DFT results

We ran rev-vdW-DF2 on GaBiSe (space group R-3m) and found that its formation energy per atom is -0.19 eV per atom.
When CaIn₂Sb (space group P4/mmm) (pressure: 4.5 GPa) is calculated with mBEEF, the volume is 24.5 A^3/atom.